{"compound": "ZnBa2PoO6", "space_group": "Fm-3m", "method": "HSE06", "theoretical minimum vertical gap between the valence and conduction bands [eV]": 0.73}
{"compound": "Gd2V2O2Se3", "space_group": "P63/mmc", "method": "HSE06", "theoretical minimum vertical gap between the valence and conduction bands [eV]": 2.78, "theoretical band gap including spin-orbit coupling [eV]": 2.61}
{"compound": "Ca3B2N4", "space_group": "I2_13", "measured": "Ca3B2N4 (β, cubic, Im-3m): density 2.511 g/cm³ (calculated from X-ray cell)", "method": "HSE06", "theoretical minimum vertical gap between the valence and conduction bands [eV]": 3.38, "crystallographic density Dx [g cm⁻³]": 2.07, "decomposition energy (negative if stable) [meV atom⁻¹]": 125}
{"compound": "Bi6PbBa5O17F", "space_group": "P1", "method": "HSE06", "theoretical minimum vertical gap between the valence and conduction bands [eV]": 1.50}